First-principles data

| Compound | Symmetry | Functional | Result |
|---|---|---|---|
| BaRh2AsP | I4mm | r2SCAN meta-GGA | wavelength (dip in reflectance) 480 nm; reflectance (dip in reflectance) 35 % |
| Cs2HgF4 | I4/mmm | r2SCAN shifted to the HSE06 gap | refractive index at long wavelengths 1.59; electronic permittivity 2.53; refractive index at 589 nm 1.61; birefringence at long wavelengths 0.003; birefringence at 589 nm 0.001; Abbe number 44 |
| Cs5BiMo4O16 | C2/c, no. 15 | r2SCAN shifted to the HSE06 gap | onset of direct absorption at 1 per μm 4.87 eV; calculated onset above band gap 0.00 eV; onset of direct absorption at 10 per μm 5.00 eV; direct absorption at 589 nm 0.00 per μm; efficiency of an ideal solar cell 0.5 μm thick by direct absorption 0.0 % |
| Tl2HfI2Br4 | C2/m, no. 12 | r2SCAN+rVV10 | energy above hull 9 meV/atom; cohesive energy 3.46 eV/atom; density 6.26 g/cm³; formation energy with spin-orbit coupling -1.163 eV/atom |
| C15H13Cl4N3Zn | Imm2 | r2SCAN+rVV10 | mean electron mass 1.40 electron masses |
| SrCaH2Cl2 | P4mm, no. 99 | r2SCAN meta-GGA | electron mass (in the ab plane) 0.51 m_e; electron mass (along c) 0.91 m_e |
| SrIrGe | P2_13, no. 198 | r2SCAN meta-GGA | states at the Fermi level per eV per atom of its element (Sr 4d) 0.48; states at the Fermi level per eV per atom of its element (Ir 5d) 0.69; states at the Fermi level per eV per atom of its element (Ge 4s) 0.048; states at the Fermi level per eV per atom of its element (Ge 4p) 0.67 |
| CaRuN3 | P2/m, no. 10 | r2SCAN meta-GGA | elastic constant (C46) -11.7 GPa |
| tau-zirconium monohydrogen phosphate | - | HSE06 hybrid DFT | calculated least direct gap 6.44 eV; calculated band gap with spin-orbit coupling 6.41 eV |
| C7H5ON | P-1, no. 2 | r2SCAN+rVV10 | electron density of states mass 3.2 m_e; effective density of conduction states at 300 K 1.4e+20 per cm³; distance to the next conduction band 0.17 eV; hole mass 17 m_e; hole density of states mass 12 m_e; effective density of valence states at 300 K 1e+21 per cm³ |
| AcNiPuS4 | P-1, no. 2 | r2SCAN meta-GGA | mean electron mass 6.30 electron masses |
| LaRhPdSb2 | P4/nmm, no. 129 | r2SCAN meta-GGA | energy of formation -0.99 eV per atom |
| potassium hexafluorobismuthate(V) (KBiF6) | Ia-3, no. 206 | r2SCAN shifted to the HSE06 gap | onset of direct absorption at 10 per μm 5.86 eV; direct absorption at 589 nm 0.00 per μm; efficiency of an ideal solar cell 0.5 μm thick by direct absorption 0.0 % |
| Zr2MnRu5B2 | P4/mbm, no. 127 | r2SCAN meta-GGA | net moment 0.25 μB per atom |
| MgAgGa6 | Cmmm, no. 65 | r2SCAN meta-GGA | states at the Fermi level per eV per atom of its element (Ag 4d) 0.061; states at the Fermi level per eV per atom of its element (Ga 4s) 0.10; states at the Fermi level per eV per atom of its element (Ga 4p) 0.31 |
| K2SbCl3F2 | P2_12_12_1, no. 19 | r2SCAN meta-GGA | electrons per atom (filled shells, Cl 3p) 5.6; band centre from the valence band top (filled shells, Cl 3p) -1.55 eV; electrons per atom (filled shells, F 2p) 5.6; band centre from the valence band top (filled shells, F 2p) -3.91 eV |